DFT results

Task: estimate the r2SCAN+rVV10 shifted to the HSE06 gap result for monoclinic Cs$_2$HfBr$_4$Cl$_2$ (C2/m).
Answer: refractive index at 589 nm (at 43° from a) 1.87, refractive index at 589 nm (at 42° from c) 1.91 and refractive index at 589 nm (along b) 1.92

Q: What does r2SCAN shifted to the HSE06 gap give for triclinic BaNb$_2$F$_{12}$ (P1)?
A: The refractive index at 589 nm (at 20° from c) is 1.52, the refractive index at 589 nm (at 32° from b) is 1.54 and the refractive index at 589 nm (nearly perpendicular to the bc plane) is 1.56.

Task: estimate the r2SCAN shifted to the HSE06 gap + spin-orbit coupling result for monoclinic K$_2$LaBiO$_4$ (P2/m).
Answer: refractive index at 589 nm (perpendicular to the ab plane) 2.08, refractive index at 589 nm (along b) 2.26 and refractive index at 589 nm (along a) 2.27

Q: What does r2SCAN shifted to the HSE06 gap give for Rb4GeSiO6 (Cm)?
A: The refractive index at 589 nm (along b) is 1.59, the refractive index at 589 nm (nearly perpendicular to the ab plane) is 1.63 and the refractive index at 589 nm (at 7° from a) is 1.64.

Q: What does r2SCAN shifted to the HSE06 gap give for orthorhombic GaPaV$_2$O$_8$ (Cmmm)?
A: The refractive index at 589 nm (along a) is 2.44, the refractive index at 589 nm (along b) is 2.24 and the refractive index at 589 nm (along c) is 2.36.

Q: What does r2SCAN shifted to the HSE06 gap give for rhombohedral Cu$_3$NbSeS$_3$ (R3m)?
A: The refractive index at 589 nm (across c) is 2.78 and the refractive index at 589 nm (along c) is 2.83.

Task: estimate the r2SCAN shifted to the HSE06 gap result for monoclinic PbHg$_2$O$_4$ (C2/m).
Answer: refractive index at 589 nm (along b) 2.46, refractive index at 589 nm (nearly perpendicular to the ab plane) 2.55 and refractive index at 589 nm (at 9° from a) 2.77

Q: What does r2SCAN+rVV10 shifted to the HSE06 gap give for triclinic C$_{18}$H$_{16}$B$_2$F$_8$N$_4$ (P$\bar{1}$)?
A: The refractive index at 589 nm (at 29° from b) is 1.50, the refractive index at 589 nm (at 50° from c) is 1.88 and the refractive index at 589 nm (at 24° from a) is 2.51.